First-principles data

Compound; Symmetry; Functional; Formation enthalpy [eV/atom]; expt.
Na₂SiO₃ (sodium metasilicate); No. 36; DFT-HSE06; -2.47; formation enthalpy -372.06 kcal/mol (298 K, crystalline, from the elements)